| Crystal | Space group | Case | Functional | Remark | Result |
|---|---|---|---|---|---|
| O vacancy in the vicinity of the a-HfO2/a-La2O3 interface | - | interface 1, depth 0.5 Å into a-La2O3, CN(Hf) = 1, CN(La) = 3 | HISS | one site in one model; a lower structure may be missing; the same calculation in HSE06 missed its lab check | ε(+2/+1) − E_VBM, a-La2O3 3.81 eV |
| zinc-blende GaP | F-43m, No. 216 | palladium at the gallium position, total spin moment of 2 μB in the -1 charge state and 1 μB in the -2 charge state | HSE06 | the spin is unsure; such barriers missed their lab check, and real ones can be far lower | nonradiative electron capture barrier in the Marcus approximation, charge state -1 before capture 0.61 eV; hole capture barrier from Marcus theory (initial charge state -2) 2.16 eV |
| reaction of HF with Zr(OH)3–OZr(OH)3 (model compound for ZrO2) that cleaves the Zr–O linkage in aqueous solution | - | no further explicit waters, etchant at 1 mol/L, a path on which the metal first binds the new group | LC-ωPBE-D3(BJ)/SMD//B3LYP-D4 | this method missed its lab check; includes the metal's uptake of water; the metal may hold too few waters; forms with a further bridge, which can be much lower, were left out | G(product complex) − G(separated reactants) at 25 °C -24.1 kJ mol⁻¹ |
| diamond-cubic Ge | Fd-3m, No. 227 | pair made of a substitutional tin dopant and the hydrogen interstitial, at the measured lattice, charge 0, spin 1/2, about C3v symmetry, nucleus: Ge with 4 Ge at 2.45 to 2.46 Å, 9.14 Å from the atom with the most spin, mean of 3 alike | DD-PBE0 on HSE06 geometries | this charge is never the stable one; sensitive to the k-mesh; the isotropic part lacks core polarization | isotropic hyperfine coupling A_iso of the ⁷³Ge nucleus -3.28 MHz; b(⁷³Ge) (hyperfine tensor with A∥ = a + 2b) -0.42 MHz |
| S solute at the (11-24)[1-100] STGB in hcp Ru | - | interstitial site, solute coverage 1.55 atoms/nm² | r2SCAN | - | shortest S-Ru contact 2.23 Å; Bader-analysis charge state of the sulfur solute (negative = electrons gained) -0.62 e; dilation normal to the GB plane relative to the clean GB 0.13 Å |
| MoSi2 | I4/mmm | Mn migration by the vacancy mechanism, on Mo's site, paired with a vacancy of Mo | r2SCAN | - | QB(Mn, TS) from Bader charge analysis 0.16 e; μ(Mn) at the transition state 1.31 μ_B; V_rel (saddle point) 3.1 Å3; nearest manganese-silicon distance at the transition state 2.46 Å; nearest manganese-molybdenum distance at the transition state 3.13 Å |
| zinc-blende GaAs | F-43m | Os on Ga's site, charge 0, spin 1/2, about C3v symmetry, nucleus: As with 1 Os at 2.38 Å and 3 Ga at 2.46 to 2.49 Å, 2.38 Å from the atom with the most spin, mean of 3 alike | PBEsol on HSE06 geometries | sensitive to the k-mesh | ⁷⁵As NQCC -22.6 MHz; net unpaired spin inside the atomic Voronoi polyhedron 0.027 electrons |
| polar orthorhombic (Pca21) ZrO2 with La on 6.25% of the cation sites and Ta on 6.25% of the cation sites | - | (001) film at -2% biaxial strain, one quasi-random Zr28La2Ta2O64 cell, uniform polarization reversal with the polar and spacer layers swapping roles | HSE06 on r2SCAN+rVV10 geometries | - | computed band gap Eg (at the transition state) 5.38 eV |